Simulation summary

Within DFT (r2SCAN), CaNiGa3Ge [#107] is found to have a mean Bader charge on calcium atoms of 1.32 e, a mean Bader charge on nickel atoms of -0.66 e, a mean Bader charge on gallium atoms of 0.05 e and a mean Bader charge on germanium atoms of -0.81 e.

Within DFT (r2SCAN), Ca4PdGa3 [#25] is found to have a mean Bader charge on calcium atoms of 1.34 e, a mean Bader charge on palladium atoms of -1.60 e and a mean Bader charge on gallium atoms of -1.25 e.

La2PtAu3Ga4 [#115] was studied in DFT (r2SCAN), where its mean Bader charge on lanthanum atoms equals 1.66 e, its mean Bader charge on platinum atoms equals -1.12 e, its mean Bader charge on gold atoms equals -1.20 e and its mean Bader charge on gallium atoms equals 0.35 e.

Within r2SCAN+rVV10, Al(C4O4)(OH)·3H2O [#2] is found to have a mean Bader charge on aluminum atoms of 2.61 e, a mean Bader charge on hydrogen atoms of 0.65 e, a mean Bader charge on carbon atoms of 0.88 e and a mean Bader charge on oxygen atoms of -1.34 e.

Within r2SCAN+rVV10, C6H2N3Cl3 [#4] is found to have a mean Bader charge on carbon atoms of 0.15 e, a mean Bader charge on hydrogen atoms of 0.12 e, a mean Bader charge on nitrogen atoms of -0.17 e and a mean Bader charge on chlorine atoms of -0.21 e.

CaLaMg4Ir2 [#38] was studied in DFT (r2SCAN), where its mean Bader charge on calcium atoms equals 1.31 e, its mean Bader charge on lanthanum atoms equals 1.22 e, its mean Bader charge on magnesium atoms equals 1.18 e and its mean Bader charge on iridium atoms equals -3.62 e.

Within r2SCAN+rVV10, ordered Mg0.25Hg0.75S [#215] is found to have a mean Bader charge on magnesium atoms of 1.67 e, a mean Bader charge on mercury atoms of 0.59 e and a mean Bader charge on sulfur atoms of -0.86 e.

Within r2SCAN+rVV10, Rb2ZnI4 [#11] is found to have a mean Bader charge on rubidium atoms of 0.84 e, a mean Bader charge on zinc atoms of 0.80 e and a mean Bader charge on iodine atoms of -0.62 e.

Within DFT (r2SCAN), Ge14Si17P [#6] is found to have a mean Bader charge on germanium atoms of -0.21 e, a mean Bader charge on silicon atoms of 0.27 e and a mean Bader charge on phosphorus atoms of -1.61 e.

Within DFT (r2SCAN), ScMgPt2 [#225] is found to have a mean Bader charge on scandium atoms of 1.70 e, a mean Bader charge on magnesium atoms of 1.62 e and a mean Bader charge on platinum atoms of -1.66 e.

Within r2SCAN+rVV10, CsBaBiCl6 [#163] is found to have a mean Bader charge on cesium atoms of 0.89 e, a mean Bader charge on barium atoms of 1.62 e, a mean Bader charge on bismuth atoms of 1.77 e and a mean Bader charge on chlorine atoms of -0.71 e.

Ca4LuO(BO3)3 [Cm] was studied in DFT (r2SCAN), where its mean Bader charge on calcium atoms equals 1.61 e, its mean Bader charge on lutetium atoms equals 2.24 e, its mean Bader charge on boron atoms equals 2.40 e and its mean Bader charge on oxygen atoms equals -1.59 e.